Q: What does transition-state theory on HSE06-D3(BJ)//r2SCAN+rVV10 give for the reaction C5H9O2* + H* → tBuCOOH at a full inhibitor layer of pivalic acid (bound by tBuCOOH + NH2* → C5H9O2* + NH3; 3.4 per nm²) on amorphous Si3N4 with 4.3 NH2 and 4.3 NH per nm² (1.16 nm² cell) (remark: r2SCAN+rVV10 missed its lab check on layers' densities and losses; its edge-sharing tetrahedra may be unusually reactive; one patch of a glass that a learned potential made; the slab has a lower form)?
A: The Ea for desorption of the gaseous product (Arrhenius, 250 °C) is 2.16 eV and the decadic logarithm of the rate constant for release of the gaseous product from the surface in s⁻¹ at 250 °C is -1.3.